First-principles data

| Formula | Space group | Case | Theory | Electron band mass [m0] |
|---|---|---|---|---|
| ordered Mg0.5Zn0.5S | Pmc2_1 | -3.6% uniaxial deformation along [010], cell otherwise fixed | PBEsol+D3(BJ) | 0.21 |
| S2As2O9 | P2_1/c | at 1 GPa | LMBJ | 1.82 |
| RbNa2P | Pmmn | - | r²SCAN | 0.15 |
| Cd4ZnS4Te | Imm2 | - | TASK | 0.20 |